DFT results

Crystal  Space group  System  Functional  Total magnetization of the cell [Bohr magnetons]  Largest local magnetic moment (spin contribution) [Bohr magnetons]
La$_{3}$NTe$_{3}$  #12  P$_{\mathrm{Te}}$ center (next to 5 La and 1 Te), dopant: P, 5.56%  DFT-PBEsol  1  0.318